tetragonal SrZrO3 (No. 140), (001) plane strained biaxially by -1.2% by DFT (PBEsol) -> cell length a 5.675 Å, lattice parameter c 8.386 Å, calculated density 5.579 g/cm³, mean distance to the closest neighbouring atom 2.177 Å, shortest Sr nearest-neighbour distance 2.574 Å, maximum first-shell Sr–neighbour separation r_max 2.837 Å [measured: unstrained SrZrO3 (tetragonal perovskite, I4/mcm): density 5.3 g/cm³ (1173 K, theoretical density); unstrained SrZrO3 (tetragonal, I4/mcm): a = 5.85, c = 8.295 Å (high-temperature form, above 900 C)]
Ni3CuAl (P213) by DFT (PBE) -> cell length a 6.152 Å